Simulation summary

[r2SCAN] ordered Hf₀.₅Ti₁.₅CN (P4/mmm), neutral titanium vacancy (V_Ti) (next to 2 C and 4 N), 32 atoms per supercell: density of states within about 0.4 eV of the Fermi level = 0.237 states/eV per atom
[TM] HfTa2WSi2 (Fmm2), neutral Si-on-Ta antisite, 36-atom cell: density of states within about 0.4 eV of the Fermi level = 0.582 states/eV per atom
[PBEsol] Fe15Co (Pm-3m): density of states within about 0.4 eV of the Fermi level = 0.904 states/eV per atom, spin polarisation near the Fermi level = 28.98 %, largest spin moment on one atom = 2.268 μB
[r2SCAN+SOC] Zr₃GeN (Cmcm), hafnium-for-zirconium substitution (Hf_Zr) (14-fold site), 1-in-18 replacement: density of states within about 0.4 eV of the Fermi level = 0.427 states/eV per atom
[OFR2] NbW₃Se₄Te₄ (Pm): density of states within about 0.4 eV of the Fermi level = 0.374 states/eV per atom
[PBEsol] Hf₄AlC₂Sb (P6̄m2), cadmium-for-antimony substitution (Cd_Sb), 1-in-4 replacement: density of states within about 0.4 eV of the Fermi level = 0.329 states/eV per atom
[vdW-DF-C09] Co₂AlSi₂ (P3̄m1), tungsten-for-cobalt substitution (W_Co), 1-in-12 replacement: density of states within about 0.4 eV of the Fermi level = 0.407 states/eV per atom
[r2SCAN] LaIr₃Pt₂ (P6/mmm), neutral iridium on the platinum site (Ir_Pt), 36 atoms per supercell: density of states within about 0.4 eV of the Fermi level = 0.794 states/eV per atom